DFT results

DFT-HSE06 gives substitutional nitrogen (N_O) near the interface in an amorphous HfO2-on-InGaZn4O7 stack, both layers amorphous (0.2 Å from interface 2 in a-InGaZn4O7, coordinated by 2 Hf and 1 Zn) (remark: one site in one model; one charge is only metastable; the glass itself may hold the carrier; includes a wider rearrangement of the stack; not converged with the cell's size; this method missed its lab check; includes rebonding) a vertical charge transition level above the VBM of amorphous InGaZn4O7 (charge +2 → +3) of 0.33 eV, a reorganisation energy released in charge state +3 after vertical charge transition from +2 of 2.45 eV and a ΔQ (+3/+2) of 18.6 amu^½ Å. DFT-HSE06 gives substitutional nitrogen (N_O) near the interface in an amorphous Al2O3-on-InGaZn4O7 stack, both layers amorphous (0.0 Å from interface 1 in a-Al2O3, coordinated by 2 Al and 2 Zn) (remark: one site in one model; the glass itself may hold the carrier; a lower electronic state wasn't relaxed; includes a wider rearrangement of the stack; this method missed its lab check) a vertical charge transition level above the VBM of amorphous InGaZn4O7 (charge +3 → +2) of 2.22 eV, a reorganisation energy released in charge state +2 after vertical charge transition from +3 of 1.57 eV and a ΔQ (+3/+2) of 3.3 amu^½ Å.